MoAl12 (Im-3), at 600 K | r2SCAN (remark: metallic, and in good metals electrons carry most of the heat; by r2SCAN, their part is 33 W/(m K) at 300 K; the lattice part leaves out scattering by electrons, so may be too high) | κL 2.8 W/(m·K) | κ_lat without phonon-isotope scattering 2.8 W/(m·K) | lattice thermal conductivity κL for 100 nm grains 2.5 W/(m·K) | lattice thermal diffusivity 1.2 mm²/s | isochoric volumetric heat capacity 2.44 MJ/(m³ K) | heat-capacity-weighted relative anharmonic linewidth (% of phonon frequency) 3.1
beta-FeSO4, at a temperature of 600 K | r2SCAN+U | κL 1.5 W/(m·K) | κ_lat without phonon-isotope scattering 1.5 W/(m·K) | lattice thermal conductivity κL for 100 nm grains 1.4 W/(m·K) | lattice thermal diffusivity 0.50 mm²/s | isochoric volumetric heat capacity 2.98 MJ/(m³ K) | heat-capacity-weighted relative anharmonic linewidth (% of phonon frequency) 6.5
leningradite (PbCu3V2O8Cl2), at a temperature of 300 K | r2SCAN | κL 1.5 W/(m·K) | κ_lat without phonon-isotope scattering 1.5 W/(m·K) | lattice thermal conductivity κL for 100 nm grains 1.4 W/(m·K) | lattice thermal diffusivity 0.66 mm²/s | isochoric volumetric heat capacity 2.27 MJ/(m³ K) | heat-capacity-weighted relative anharmonic linewidth (% of phonon frequency) 3.4
NaDyS2 (R-3m), at a temperature of 300 K | r2SCAN | κph ∥ a 5.2 W/(m·K) | b-axis lattice thermal conductivity 5.2 W/(m·K) | phonon thermal conductivity parallel to c 2.2 W/(m·K)
RbY2CuS4 (Cmcm), at a temperature of 300 K | r2SCAN | κL 3.1 W/(m·K) | κ_lat without phonon-isotope scattering 3.1 W/(m·K) | lattice thermal conductivity κL for 100 nm grains 2.1 W/(m·K) | lattice thermal diffusivity 1.9 mm²/s | isochoric volumetric heat capacity 1.65 MJ/(m³ K) | heat-capacity-weighted relative anharmonic linewidth (% of phonon frequency) 1.9
InSbTe3 (R3m), at 300 K | r2SCAN+rVV10 | κph ∥ a 0.98 W/(m·K) | b-axis lattice thermal conductivity 0.98 W/(m·K)
K2MgH4 (I4/mmm), at a temperature of 300 K | r2SCAN | κL 9.2 W/(m·K) | κ_lat without phonon-isotope scattering 9.4 W/(m·K) | lattice thermal conductivity κL for 100 nm grains 5.0 W/(m·K) | lattice thermal diffusivity 5.7 mm²/s | isochoric volumetric heat capacity 1.62 MJ/(m³ K) | heat-capacity-weighted relative anharmonic linewidth (% of phonon frequency) 3.4
Ga3AlN4 (Cm), at 300 K | r2SCAN | κph ∥ a 120 W/(m·K) | b-axis lattice thermal conductivity 160 W/(m·K) | phonon thermal conductivity parallel to c 140 W/(m·K)
Tl3AsS4 (Pnma), at a temperature of 300 K | r2SCAN+rVV10 | κph ∥ a 0.35 W/(m·K) | b-axis lattice thermal conductivity 0.30 W/(m·K) | phonon thermal conductivity parallel to c 0.29 W/(m·K)
SrTm2O4 (Pnma), at a temperature of 300 K | r2SCAN | κL 6.1 W/(m·K) | κ_lat without phonon-isotope scattering 6.1 W/(m·K) | lattice thermal conductivity κL for 100 nm grains 4.2 W/(m·K) | lattice thermal diffusivity 2.5 mm²/s | isochoric volumetric heat capacity 2.47 MJ/(m³ K) | heat-capacity-weighted relative anharmonic linewidth (% of phonon frequency) 2.2
Rb2CaCd2O4 (C2/m), at 300 K | r2SCAN | κph ∥ a 2.0 W/(m·K) | b-axis lattice thermal conductivity 3.4 W/(m·K) | phonon thermal conductivity parallel to c 2.4 W/(m·K)
MgWO4 (Pbcn), at 300 K | r2SCAN | κph ∥ a 5.8 W/(m·K) | b-axis lattice thermal conductivity 5.3 W/(m·K) | phonon thermal conductivity parallel to c 5.7 W/(m·K)
SrNi2TeO6 (R3), at a temperature of 300 K | r2SCAN+U | κL 4.8 W/(m·K) | κ_lat without phonon-isotope scattering 4.8 W/(m·K) | lattice thermal conductivity κL for 100 nm grains 3.0 W/(m·K) | lattice thermal diffusivity 1.8 mm²/s | isochoric volumetric heat capacity 2.74 MJ/(m³ K) | heat-capacity-weighted relative anharmonic linewidth (% of phonon frequency) 2.1
Zn3P2S8 (P-4n2), at a temperature of 600 K | r2SCAN | κph ∥ a 1.9 W/(m·K) | b-axis lattice thermal conductivity 1.9 W/(m·K) | phonon thermal conductivity parallel to c 2.6 W/(m·K)
ordered ZrTe0.5S1.5 (C2/m), at a temperature of 600 K | r2SCAN+rVV10 | κph ∥ a 1.1 W/(m·K) | b-axis lattice thermal conductivity 4.2 W/(m·K) | phonon thermal conductivity parallel to c 2.9 W/(m·K)
Mg2CdS3 (Fdd2), at a temperature of 300 K | r2SCAN | κL 6.5 W/(m·K) | κ_lat without phonon-isotope scattering 6.6 W/(m·K) | lattice thermal conductivity κL for 100 nm grains 2.8 W/(m·K) | lattice thermal diffusivity 4.2 mm²/s | isochoric volumetric heat capacity 1.57 MJ/(m³ K) | heat-capacity-weighted relative anharmonic linewidth (% of phonon frequency) 1.2
WMo2O6 (P42/mnm), at a temperature of 300 K | r2SCAN+U | κph ∥ a 27 W/(m·K) | b-axis lattice thermal conductivity 27 W/(m·K) | phonon thermal conductivity parallel to c 24 W/(m·K)
YCrSeO6 (P-31c), at a temperature of 300 K | r2SCAN+U | κph ∥ a 14 W/(m·K) | b-axis lattice thermal conductivity 14 W/(m·K) | phonon thermal conductivity parallel to c 10 W/(m·K)
ordered CuGaTe1.5Se0.5 (C2), at a temperature of 600 K | r2SCAN+rVV10 | κL 4.4 W/(m·K) | κ_lat without phonon-isotope scattering 4.4 W/(m·K) | lattice thermal conductivity κL for 100 nm grains 2.5 W/(m·K) | lattice thermal diffusivity 2.7 mm²/s | isochoric volumetric heat capacity 1.61 MJ/(m³ K) | heat-capacity-weighted relative anharmonic linewidth (% of phonon frequency) 3.7
AgCd2GaSe2S2 (Cm), at 300 K | r2SCAN+rVV10 | κph ∥ a 0.76 W/(m·K) | b-axis lattice thermal conductivity 1.2 W/(m·K) | phonon thermal conductivity parallel to c 0.92 W/(m·K)
Rb3Sr2UO6 (C2/m), at a temperature of 300 K | r2SCAN+U | κL 3.0 W/(m·K) | κ_lat without phonon-isotope scattering 3.0 W/(m·K) | lattice thermal conductivity κL for 100 nm grains 2.3 W/(m·K) | lattice thermal diffusivity 1.5 mm²/s | isochoric volumetric heat capacity 1.96 MJ/(m³ K) | heat-capacity-weighted relative anharmonic linewidth (% of phonon frequency) 2.3
YbBi2O4I (P4/mmm), at a temperature of 300 K | r2SCAN | κL 6.0 W/(m·K) | κ_lat without phonon-isotope scattering 6.0 W/(m·K) | lattice thermal conductivity κL for 100 nm grains 4.5 W/(m·K) | lattice thermal diffusivity 3.0 mm²/s | isochoric volumetric heat capacity 1.96 MJ/(m³ K) | heat-capacity-weighted relative anharmonic linewidth (% of phonon frequency) 2.9
CrSbS (P213), at a temperature of 300 K | r2SCAN | κL 12 W/(m·K) | κ_lat without phonon-isotope scattering 12 W/(m·K) | lattice thermal conductivity κL for 100 nm grains 5.8 W/(m·K) | lattice thermal diffusivity 6.3 mm²/s | isochoric volumetric heat capacity 1.90 MJ/(m³ K) | heat-capacity-weighted relative anharmonic linewidth (% of phonon frequency) 0.46
Cu2MgSiTe3S (Cm), at a temperature of 300 K | r2SCAN+rVV10 | κph ∥ a 5.1 W/(m·K) | b-axis lattice thermal conductivity 4.6 W/(m·K) | phonon thermal conductivity parallel to c 4.6 W/(m·K)